{"formula": "NbSnS4", "sg": "C2/m", "case": "isolated sheet, 1 layer thick", "xc": "DFT (PBE)", "remark": "doubtful: it includes the strain energy of another functional's geometry", "formation energy [eV/atom]": -0.58}
{"formula": "Mg2AsH", "sg": "P4/mmm", "xc": "DFT (PBEsol)", "lattice constant a [Å]": 4.215, "lattice constant c [Å]": 3.620}
{"formula": "cubic double perovskite Ba2MgReO6", "xc": "WC", "largest spin moment on one atom [μB]": 0.217}
{"formula": "Ga4PAs2Sb", "sg": "Cm", "xc": "DFT (PBE)", "bulk modulus [GPa]": 59}
{"formula": "Fe3Ni", "case": "(111) film, about 8 Å thick", "xc": "DFT (PBEsol)", "density of states within about 0.2 eV of the Fermi level [states/eV per atom]": 1.257, "spin polarisation near the Fermi level [%]": -34.77, "largest spin moment on one atom [μB]": 2.632}
{"formula": "ScTaO4", "sg": "Cmmm", "case": "Hf substituting for Ta, under -3% of biaxial strain in the (100) plane ({110} on the underlying tetragonal axes), 1 in 4", "xc": "DFT (PBE)", "theoretical widest gap near the Fermi level [eV]": 2.953, "theoretical gap between filled and empty levels [eV]": 0.000}
{"formula": "Sn2GeTe5Se", "case": "isolated sheet", "xc": "DFT (PBE)", "density of states within about 0.4 eV of the Fermi level [states/eV per atom]": 0.529, "energy of mixing from Sn2GeSe6 and Sn2GeTe6 as such sheets [meV/atom]": 16.28}
{"formula": "MoWS3Se", "sg": "P3m1", "case": "neutral Se_Mo (next to 6 S), supercell size: 36 atoms, reference: pure elements", "xc": "r²SCAN+D3(BJ)", "formation energy [eV]": 6.29}
{"formula": "Al2AsPO8", "sg": "I-4", "xc": "DFT (PBE)", "volume [Å³/atom]": 16.5}
{"formula": "In4Ga3As7", "sg": "P1", "case": "neutral Ga_As (next to 1 Ga and 3 In), supercell size: 28 atoms, reference: pure elements", "xc": "DFT (PBEsol)", "formation energy [eV]": 1.85}
{"formula": "RuPdSi4 (11-20)", "sg": "R-3m", "case": "4.0 Å thin film", "xc": "DFT (PBE)", "density of states within about 0.2 eV of the Fermi level [states/eV per atom]": 0.313}
{"formula": "Mo3InTe3", "sg": "P63/m", "xc": "PET-OMAD-S (machine-learned potential)", "lowest optical phonon at the zone centre (negative if imaginary) [cm⁻¹]": 36.34}